Computed values

compound	space group	system	theory	density of states within about 0.2 eV of the Fermi energy [states/eV per atom]	strain energy [meV/atom]	average in-plane normal stress (+ tensile, − compressive) [GPa]
trigonal Nb3CN2	P-3m1, #164	(0001) biaxial strain, ε_∥ = +2.4%, ε_⊥ = 0	PBEsol	0.491	25.97	15.67